Simulation summary

an α-In2Se3-type monolayer of Al2Se3 at the transition state of uniform reversal with its dipole like the polar form's, the polar form is taken with its fourfold metal below and sixfold above, in an applied vertical field D/ε0, positive upward, atoms held fixed by PBEsol (remark: not checked against measurements) => energy at -2 V/nm minus that of the polar form in the same field 76.03 meV per 5-atom cell, energy at -1 V/nm minus that of the polar form in the same field 71.65 meV per 5-atom cell, energy at -0.4 V/nm minus that of the polar form in the same field 69.05 meV per 5-atom cell, energy at 0 V/nm minus that of the polar form in the same field 67.32 meV per 5-atom cell, energy at 0.4 V/nm minus that of the polar form in the same field 65.61 meV per 5-atom cell, energy at 1 V/nm minus that of the polar form in the same field 63.07 meV per 5-atom cell